DFT results

GeSn2S3Se3 (P3m1) was studied in LAK, where its harmonic average of the effective mass of holes over crystal directions equals 0.539 m0.
Within LDA+U, CdSnO2 (P4mm, No. 99) (cell parameters taken from MgSnO2) is found to have a harmonic average of the effective mass of holes over crystal directions of 1.040 m0.
trigonal Se (P3121) (+3% biaxial strain in the (0001) plane, other dimensions held) was studied in r2SCAN+D3(BJ), where its harmonic average of the effective mass of holes over crystal directions equals 0.473 m0, its strain energy per atom equals 3.743 meV atom⁻¹ and its average in-plane stress (σ_xx + σ_yy)/2 (tensile > 0) equals 0.669 GPa. When unstrained Se (trigonal, P3121) is measured, the hole mass is 1.4 m_e (density-of-states).
Within mBJ, PZT 50/50 (Pb2ZrTiO6) (R3m, No. 160) ((0001) plane strained biaxially by -1%) is found to have a harmonic average of the effective mass of holes over crystal directions of 0.733 m0.
defect chalcopyrite cadmium gallium selenide ((001) plane strained biaxially by +4.5%) was studied in mBJ, where its harmonic average of the effective mass of holes over crystal directions equals 0.719 m0.
ordered Hf0.5Zr0.5O2 (P-4m2, No. 115) (+3.38% shear, axes [110] and [001]) was studied in AM05 (remark: doubtful), where its harmonic average of the effective mass of holes over crystal directions equals 1.221 m0.
Within rSCAN, InGaSTe (Pmn21, No. 31) (uniaxial strain ε = +3% along [100]) is found to have a harmonic average of the effective mass of holes over crystal directions of 0.392 m0.
Within r2SCAN+D3(BJ), lithium orthosilicate (Li4SiO4) (Cmcm, No. 63) is found to have a harmonic average of the effective mass of holes over crystal directions of 2.671 m0.